Calculated properties

r2SCAN meta-GGA gives CdAl4P4Se [R3m] a highest linear electro-optical (Pockels) coefficient of 1.44 pm/V, a maximum n³r of 29.4 pm/V and a max. EO figure of merit n³r/ε_r (ε_r parallel to the field) of 2.96 pm/V.
r2SCAN meta-GGA predicts that Y₂Ge₂O₇ [P4₃2₁2] has a thermal expansion coefficient along the a axis at 300 K of 4.7 ppm/K, a b-axis CTE at 300 K of 4.7 ppm/K and a coefficient of thermal expansion (CTE) in the c direction at 300 K of 2.9 ppm/K.
r2SCAN meta-GGA predicts that BaZnOTe [P63mc] has a n_o of 2.450 and a refractive index for light polarized along the c axis of 2.141.
r2SCAN+rVV10 gives Pt₃Rb₂S₄ [Fmmm] (evaluated at temperature T = 600 K) a median mean free path of heat-carrying phonons of 5.2 nm, a median speed of heat-carrying phonons of 1.5 km s⁻¹ and a median τ of heat-carrying phonons of 3.5 ps.
r2SCAN meta-GGA gives Zn₄Cu₂Sr₉O₁₄ [C2/m] a root-mean-square displacement of Sr along one axis at 0 K of 0.040 Å, a root-mean-square displacement of Cu along one axis at 0 K of 0.045 Å, a root-mean-square displacement of Zn along one axis at 0 K of 0.041 Å and a root-mean-square displacement of O along one axis at 0 K of 0.060 Å.
r2SCAN+SOC gives Ca5Si3 [I4/mcm] (remark: The undoped crystal's own electrons and holes change the coefficient by 10 μV/K or more up to 10²¹ per cm³ at 300 K, up to 10²¹ at 600 K and up to 10²¹ at 900 K, and the second set's often at heavier doping and lower temperature too. Those values, of which some even have their sign reversed, hang on the overlap, and on giving electrons and holes the same relaxation time. r2SCAN can close a real gap. HSE06 gives these bands no gap) a Seebeck coefficient α at 300 K without doping of 6 μV K⁻¹, a Seebeck coefficient α at 600 K without doping of -18 μV K⁻¹ and a Seebeck coefficient α at 900 K without doping of -33 μV K⁻¹.
r2SCAN meta-GGA gives Al₃ScN₄ [Cm] a direction-averaged coefficient of linear thermal expansion (CLTE) at 300 K of 3.3 ppm/K, a mean CLTE, 300 K to 1000 K of 5.1 ppm/K, a mean linear CTE at 300 K (full QHA) of 3.3 ppm/K, a Gruneisen constant at 300 K of 0.77, a thermal pressure coefficient at 300 K of 1.8 MPa/K and a ΔV_ZP/V_static of 0.77 % of volume.
HSE06+SOC gives electrons in tetragonal Na3PS4 [P-421c] a peak thermoelectric power factor per relaxation time at 300 K of 3.2 ×10¹⁰ W/(m K² s), a peak thermoelectric power factor per relaxation time at 600 K of 8.5 ×10¹⁰ W/(m K² s) and a peak thermoelectric power factor per relaxation time at 900 K of 15 ×10¹⁰ W/(m K² s).
r2SCAN meta-GGA predicts that CuSc2B4O10 [P21/c] (at 300 K) has a phonon thermal conductivity of 7.4 W/m·K, a lattice thermal conductivity κ_l in the absence of isotopic disorder of 7.5 W/m·K, a phonon thermal conductivity κ_ph in grains of size 100 nm of 5.1 W/m·K, a lattice thermal diffusivity of 2.6 mm²/s, an isochoric heat capacity per unit volume of 2.84 MJ/(m³ K) and an anharmonic linewidth/frequency (heat-capacity-weighted, %) of 1.3.
r2SCAN+rVV10 predicts that Sn₂Zn₂SbP₃ [C2] (evaluated at temperature T = 300 K) has a median mean free path of heat-carrying phonons of 230 nm, a median speed of heat-carrying phonons of 2.4 km s⁻¹ and a median τ of heat-carrying phonons of 97 ps.
r2SCAN meta-GGA predicts that TbMoO4F [P21/c] has a specific heat capacity at constant volume c_V (T = 298 K) of 0.396 J/g·K.
r2SCAN+U gives Ni₂La₂O₅ [P4₂/m] an rms thermal displacement of La atoms parallel to c at 298 K of 0.067 Å, a √⟨u_⊥c²⟩ of La at 298 K of 0.067 Å, an rms thermal displacement of Ni atoms parallel to c at 298 K of 0.058 Å, a √⟨u_⊥c²⟩ of Ni at 298 K of 0.066 Å, an rms thermal displacement of O atoms parallel to c at 298 K of 0.069 Å and a √⟨u_⊥c²⟩ of O at 298 K of 0.079 Å.
r2SCAN+U and HSE06 gives SrZnMnP₂O₈ [P1̄] an ε_inf of 2.85, an ionic dielectric constant of 6.20, an optical refractive index of 1.69, a refractive index anisotropy (Δn) of 0.036, a R (below E_g) of 0.066 and an electronic contribution to the polarizability of 14.5 Å³ per formula unit.
r2SCAN meta-GGA predicts that AlCd₂AgO₄ [I4̄2m] (remark: signs depend on the cell's orientation) has an e14 of -0.75 C m⁻² and an e36 of -0.65 C m⁻².
HSE06 hybrid DFT predicts that the La 3d5/2 level in LuLaO₃ [Pnma] has a VBM-referenced binding energy (BE) of 827.14 eV.
HSE06 hybrid DFT gives FeGeSbO₆ [P3̄1c] an ε_inf of 4.50, an optical refractive index of 2.12, a refractive index anisotropy (Δn) of 0.057, a R (below E_g) of 0.129 and an electronic contribution to the polarizability of 12.1 Å³ per formula unit.
r2SCAN meta-GGA predicts that the In 3d level in In₄Bi₂S₉ [P2₁/m] (reference: indium, in space group 139) has a VBM-referenced binding energy (BE) of 443.58 eV, a ΔBE of -0.32 eV, an initial-state CLS of -1.18 eV and a final-state relaxation component of ΔBE of 0.86 eV.
r2SCAN+rVV10 gives Bi₂MgCaSr [Cmc2₁] (evaluated at temperature T = 300 K) an a-axis lattice thermal conductivity of 2.2 W/m·K, a κ_lat (b axis) of 1.4 W/m·K and a phonon thermal conductivity parallel to c of 1.1 W/m·K.
r2SCAN meta-GGA gives AgZr₂ [I4/mmm] a phonon energy at which the cumulative resistivity at 77 K reaches 50% of its total of 9.5 meV.
HSE06+SOC predicts that conduction electrons in Ba₄B₂ON₄ [Cmce] has a Seebeck coefficient S at T = 300 K and doping concentration 1e+18 cm⁻³ of -638 μV K⁻¹, a Seebeck coefficient S at T = 300 K and doping concentration 1e+19 cm⁻³ of -440 μV K⁻¹, a Seebeck coefficient S at T = 300 K and doping concentration 1e+20 cm⁻³ of -244 μV K⁻¹ and a Seebeck coefficient S at T = 300 K and doping concentration 1e+21 cm⁻³ of -66 μV K⁻¹.
r2SCAN meta-GGA gives BaPdIrO6 [P312] a mean vibrational wavenumber of the Ba sublattice of 90 cm⁻¹, a mean vibrational wavenumber of the Pd sublattice of 255 cm⁻¹, a mean vibrational wavenumber of the Ir sublattice of 193 cm⁻¹ and a mean vibrational wavenumber of the O sublattice of 444 cm⁻¹.
r2SCAN+SOC predicts that holes in TlBiS2 [R-3m] (remark: The undoped crystal's own electrons and holes change the coefficient by 10 μV/K or more up to 10¹⁸ per cm³ at 300 K, up to 10¹⁹ at 600 K and up to 10¹⁹ at 900 K, and the second set's often at heavier doping and lower temperature too. Those values, of which some even have their sign reversed, hang on the gap, and on giving electrons and holes the same relaxation time. r2SCAN usually makes a gap too narrow. HSE06 gives these bands a gap of 0.27 eV) has a (S²σ/τ)_max at T = 300 K subject to abs(S) ≥ 100 μV/K of 1.3 ×10¹⁰ W/(m K² s) and a (S²σ/τ)_max at T = 600 K subject to abs(S) ≥ 100 μV/K of 42 ×10¹⁰ W/(m K² s).
r2SCAN and HSE06 predicts that AgPdF6 [Cc] has an elastic tensor component C44 of 29.9 GPa, an elastic tensor component C55 of 16.4 GPa, an elastic tensor component C66 of 14.4 GPa, an elastic tensor component C15 of 6.9 GPa, an elastic tensor component C25 of -7.1 GPa and an elastic tensor component C35 of 3.8 GPa.
r2SCAN and r2SCAN+rVV10 predicts that BaSe₂S [P4̄2₁m] has a highest linear electro-optical (Pockels) coefficient of 0.92 pm/V, a maximum n³r of 14.5 pm/V and a max. EO figure of merit n³r/ε_r (ε_r parallel to the field) of 1.12 pm/V.